First-principles data

a-TiO₂ slab with 4.1 surface OH per nm², reaction SiMe3(NMe2) → SiMe3* + NMe2* (SiMe3(NMe2) = (dimethylamino)trimethylsilane), 1.46 nm² cell, gas at 10 Pa | transition-state theory on r²SCAN+rVV10 (remark: this method missed its lab check on sticking probabilities; one patch of a glass that a learned potential made; with estimated vibrations) | lg(A/s⁻¹) for the forward reaction of the adsorbed reactant, T = 250 °C: 12.7 | log10[k(250 °C)/s⁻¹] for the adsorbed precursor state reacting: 3.5
a-SiO₂ slab with 4.1 surface OH per nm², reaction Ru(acac)2(CO)2 → Ru(acac)2(CO)* + CO (Ru(acac)2(CO)2 = bis(acetylacetonato)dicarbonylruthenium) at a full inhibitor layer of (dimethylamino)trimethylsilane (bound by SiMe3(NMe2) + H* → SiC3H9* + C2H7N; 2.8 per nm²), less one molecule per cell,, 1.45 nm² cell, gas at 10 Pa | transition-state theory on r²SCAN+rVV10 (remark: not checked against measurements; an unconfirmed saddle; crowded by its periodic images; one patch of a glass that a learned potential made; the slab has a lower form; with estimated vibrations) | lg(A/s⁻¹) for the forward reaction of the adsorbed reactant, T = 250 °C: 11.0 | log10[k(250 °C)/s⁻¹] for the adsorbed precursor state reacting: -8.6
amorphous WO₃ with 4.1 × 10¹⁴ OH/cm² (model of W native oxide), reaction MoOCl4 → MoOCl3* + Cl*, 1.46 nm² cell, gas at 10 Pa | transition-state theory on r²SCAN+rVV10 (remark: this method missed its lab check on sticking probabilities; one patch of a glass that a learned potential made; with estimated vibrations) | lg(A/s⁻¹) for the forward reaction of the adsorbed reactant, T = 250 °C: 11.9 | log10[k(250 °C)/s⁻¹] for the adsorbed precursor state reacting: 5.6
bare Cu(111), reaction [C5H7O2]* + Hf(NEtMe)4 → NEtMe* + [C5H7O2]Hf(NEtMe)3* (Hf(NEtMe)4 = tetrakis(ethylmethylamido)hafnium) at a full inhibitor layer of acetylacetone (enol) (bound by Hacac → C5H7O2* + ½ H2; 2.7 per nm²), 1.48 nm² cell, gas at 10 Pa | transition-state theory on r²SCAN+rVV10 (remark: not checked against measurements; from a constrained structure, not a true saddle; with estimated vibrations) | lg(A/s⁻¹) for the forward reaction of the adsorbed reactant, T = 250 °C: 13.1 | log10[k(250 °C)/s⁻¹] for the adsorbed precursor state reacting: 3.9
a-Al₂O₃ slab with 7.2 surface OH per nm², reaction MoCp2H2 → MoH(C5H5)2* + H* (MoCp2H2 = bis(cyclopentadienyl)dihydridomolybdenum), 1.11 nm² cell, gas at 10 Pa | transition-state theory on r²SCAN+rVV10 (remark: this method missed its lab check on sticking probabilities; one patch of a glass that a learned potential made; the slab has a lower form; with estimated vibrations) | lg(A/s⁻¹) for the forward reaction of the adsorbed reactant, T = 250 °C: 12.6 | log10[k(250 °C)/s⁻¹] for the adsorbed precursor state reacting: -6.3
bare Co(0001), reaction [C2H5O]* + Ru(EtCp)2 → EtCp* + [C2H5O]Ru(EtCp) (Ru(EtCp)2 = bis(ethylcyclopentadienyl)ruthenium) at a full inhibitor layer of ethanol (bound by EtOH → C2H5O* + ½ H2; 5.4 per nm²), 1.47 nm² cell, gas at 10 Pa | transition-state theory on r²SCAN+rVV10 (remark: not checked against measurements; a higher saddle may lie on the way; an inhibitor lifts off the surface, over an unknown barrier; an unconfirmed saddle; with estimated vibrations) | lg(A/s⁻¹) for the forward reaction of the adsorbed reactant, T = 250 °C: 13.1 | log10[k(250 °C)/s⁻¹] for the adsorbed precursor state reacting: -19.6
a-HfO₂ slab with 6.7 surface OH per nm², reaction [C4H4N]* + Hf(NMe2)4 → NMe2* + [C4H4N]Hf(NMe2)3 (Hf(NMe2)4 = tetrakis(dimethylamido)hafnium) at a full inhibitor layer of pyrrole (bound by pyrrole + OH* → C4H4N* + H2O; 3.3 per nm²), 1.19 nm² cell, gas at 10 Pa | transition-state theory on r²SCAN+rVV10 (remark: not checked against measurements; from a constrained structure, not a true saddle; one patch of a glass that a learned potential made; the constraint may raise the top; with estimated vibrations) | lg(A/s⁻¹) for the forward reaction of the adsorbed reactant, T = 250 °C: 7.7 | log10[k(250 °C)/s⁻¹] for the adsorbed precursor state reacting: -6.4
OH-terminated a-MoO₃ (4.1 OH/nm²) as a model for molybdenum native oxide, reaction O-[C3H9Si]* + MoO2Cl2 → O-MoOCl2(O[C3H9Si])* at a full inhibitor layer of (dimethylamino)trimethylsilane (bound by SiMe3(NMe2) + H* → SiC3H9* + C2H7N; 2.7 per nm²), less one molecule per cell,, 1.46 nm² cell, gas at 10 Pa | transition-state theory on r²SCAN+rVV10 (remark: not checked against measurements; from a constrained structure, not a true saddle; one patch of a glass that a learned potential made; with estimated vibrations) | lg(A/s⁻¹) for the forward reaction of the adsorbed reactant, T = 400 °C: 13.2 | log10[k(400 °C)/s⁻¹] for the adsorbed precursor state reacting: -4.9
bare Ru(0001), reaction Ru(EtCp)(NC4H4) → Ru(EtCp)* + NC4H4* (Ru(EtCp)(NC4H4) = (ethylcyclopentadienyl)(pyrrolyl)ruthenium), 1.01 nm² cell, gas at 10 Pa | transition-state theory on r²SCAN+rVV10 (remark: this method missed its lab check on sticking probabilities; a higher saddle may lie on the way; crowded by its periodic images; the adsorbed molecule has a nearly broken bond) | lg(A/s⁻¹) for the forward reaction of the adsorbed reactant, T = 250 °C: 13.6 | log10[k(250 °C)/s⁻¹] for the adsorbed precursor state reacting: 6.3
Si(100)-(2×1):OH,H (one pair per dimer, OH confined to one side of the dimer row), reaction O-[C3H9Si]* + Ru(EtCp)2 → O-Ru(EtCp)* + [C3H9Si]EtCp (Ru(EtCp)2 = bis(ethylcyclopentadienyl)ruthenium) at a full inhibitor layer of (dimethylamino)trimethylsilane (bound by SiMe3(NMe2) + H* → SiC3H9* + C2H7N; 3.4 per nm²), less one molecule per cell,, 1.18 nm² cell, gas at 10 Pa | transition-state theory on r²SCAN+rVV10 (remark: not checked against measurements; from a constrained structure, not a true saddle; with estimated vibrations) | lg(A/s⁻¹) for the forward reaction of the adsorbed reactant, T = 250 °C: 11.1 | log10[k(250 °C)/s⁻¹] for the adsorbed precursor state reacting: -37.3
clean (100)-oriented TiN surface, reaction [C5H4N]* + Mo(NtBu)2(NMe2)2 → NMe2* + [C5H4N]Mo(NtBu)2(NMe2)* (Mo(NtBu)2(NMe2)2 = bis(tert-butylimido)bis(dimethylamido)molybdenum) at a full inhibitor layer of pyridine (bound by pyridine → C5H4N* + ½ H2; 4.5 per nm²), 1.78 nm² cell, gas at 10 Pa | transition-state theory on r²SCAN+rVV10 (remark: not checked against measurements; from a constrained structure, not a true saddle; with estimated vibrations) | lg(A/s⁻¹) for the forward reaction of the adsorbed reactant, T = 250 °C: 8.6 | log10[k(250 °C)/s⁻¹] for the adsorbed precursor state reacting: -40.6
bare Mo(110), reaction Mo(NtBu)2(NMe2)2 → Mo(NtBu)(NMe2)2* + NtBu* (Mo(NtBu)2(NMe2)2 = bis(tert-butylimido)bis(dimethylamido)molybdenum) at a full inhibitor layer of butylphosphonic acid (bound by BuPO3H2 → PC4H10O3* + ½ H2; 5.9 per nm²), 1.54 nm² cell, gas at 10 Pa | transition-state theory on r²SCAN+rVV10 (remark: not checked against measurements; a structure isn't fully relaxed; a surface atom is drawn up, over an unknown barrier; from a constrained structure, not a true saddle; its electronic state is in doubt; with estimated vibrations) | lg(A/s⁻¹) for the forward reaction of the adsorbed reactant, T = 250 °C: 9.5 | log10[k(250 °C)/s⁻¹] for the adsorbed precursor state reacting: -65.3